Computed values

r2SCAN+rVV10 gives AgBS2 (C2/c, no. 15) an elastic constant C46 of -3.2 GPa. DFT (r2SCAN) predicts that Y8Pd24Al (Pm-3m) has a bulk modulus B_0 of 138 GPa. DFT (r2SCAN) predicts that MgRh2PtB (P4/mmm) has a (ρλ)_max (worst transport axis) of 14.2 ×10⁻¹⁶ Ω m² and a degree of transport spin polarisation of -19 %. DFT (r2SCAN) gives Y2AuC (P63/mmc, no. 194) an orbital-resolved DOS at E_F for Y 4d (eV⁻¹ per Y atom) of 0.91, an orbital-resolved DOS at E_F for Au 5d (eV⁻¹ per Au atom) of 0.045 and an orbital-resolved DOS at E_F for C 2p (eV⁻¹ per C atom) of 0.16. DFT (r2SCAN) predicts that La2Ni2Sn (C2/c, no. 15) has a DOS at the Fermi level (SOC included) of 0.60 per eV per atom. r2SCAN+rVV10 predicts that C8H16Cl2O4Pu (P-1, no. 2) has a m_e* (DOS) of 19 m_e, a CB effective density of states at 300 K of 2.1e+21 per cm³, a separation between the lowest conduction band and the next one of the same spin of 0.00 eV, a ΔE from CBM to opposite-spin CBM of 0.26 eV, a hole mass of 20 m_e and a valence-band density-of-states effective mass of 7.4 m_e. DFT (r2SCAN) predicts that Sr5LaZn6 (Cmmm) has a La 5d electron count per atom (filled states) of 3.2, a band center ε_5d − E_F of occupied La states of -1.47 eV, a La 4f electron count per atom (filled states) of 0.2, a band center ε_4f − E_F of occupied La states of -0.69 eV, a Zn 3d electron count per atom (filled states) of 10 and a band center ε_3d − E_F of occupied Zn states of -7.19 eV. r2SCAN+U gives Gd2Cu(SeO3)4 (P21/c) a shortest Se–O distance of 1.68 Å, a shortest Cu–O distance of 1.91 Å and a shortest Gd–O distance of 2.39 Å. DFT (r2SCAN) predicts that scandium oxyfluoride (ScOF) (Pbca, no. 61) has a shortest Sc–O distance of 2.08 Å and a shortest Sc–F distance of 2.13 Å. DFT (r2SCAN) predicts that Rb8In11 (R-3c) has a nearest-neighbour spacing d(In–In) of 2.98 Å and a shortest Rb–In distance of 3.76 Å. r2SCAN+rVV10 predicts that Ba4Te3Se (Cmmm, no. 65) has an elastic constant C11 of 59.1 GPa, an elastic constant C12 of 9.9 GPa, an elastic constant C13 of 33.4 GPa, an elastic constant C22 of 82.6 GPa, an elastic constant C23 of 10.1 GPa and an elastic constant C33 of 58.7 GPa. r2SCAN+rVV10 gives Y3Zr2N4 (P-3m1) a number of interstitial electrons per formula unit of 0.25.